{"compound": "gas-phase dissociative ionization e⁻ + CoCp(CO) → CoCp⁺ + CO + 2 e⁻", "method": "r²SCAN-D4//ωB97X-D3(BJ)", "remark": "not checked against measurements", "0 K thermochemical limit for the reaction [eV]": 9.32}
{"compound": "ion-pair production in the gas phase (e + Ni(CO)(PF3) → Ni(CO)⁺ + PF3⁻ + e)", "method": "ωB97M-V//ωB97X-D3(BJ)", "remark": "not checked against measurements; the double hybrid and the other functionals disagree", "0 K thermochemical limit for the reaction [eV]": 9.00}
{"compound": "gas-phase ion-pair formation e⁻ + NiH(acac) → NiH⁺ + acac⁻ + e⁻", "system": "acac: acetylacetonato", "method": "PBE0-D3(BJ)//ωB97X-D3(BJ)", "remark": "not checked against measurements", "0 K thermochemical limit for the reaction [eV]": 9.36}
{"compound": "reaction NbF4Cl(g) + e⁻ → NbF3Cl(g) + F⁻(g)", "method": "r²SCAN-D4//ωB97X-D3(BJ)", "remark": "not checked against measurements", "0 K thermochemical limit for the reaction [eV]": 2.07}
{"compound": "the gas-phase ion-pair formation e⁻ + AlMe2Ph → AlMe2⁺ + Ph⁻ + e⁻", "method": "B2GP-PLYP-D3(BJ)//ωB97X-D3(BJ)", "remark": "not checked against measurements", "0 K thermochemical limit for the reaction [eV]": 9.10}
{"compound": "gas-phase dissociative ionization e⁻ + AlMeEt → AlEt + CH3⁺ + 2 e⁻", "method": "B2GP-PLYP-D3(BJ)//ωB97X-D3(BJ)", "remark": "not checked against measurements", "0 K thermochemical limit for the reaction [eV]": 11.67}
{"compound": "gas-phase dissociative electron attachment e⁻ + SnMe4 → SnMe3 + CH3⁻", "method": "CCSD(T)//ωB97X-D3(BJ)", "remark": "not checked against measurements", "0 K thermochemical limit for the reaction [eV]": 2.96}
{"compound": "reaction InCl(OH)(g) + e⁻ → InCl(g) + OH⁻(g)", "method": "CCSD(T)//ωB97X-D3(BJ)", "remark": "not checked against measurements", "0 K thermochemical limit for the reaction [eV]": -0.19}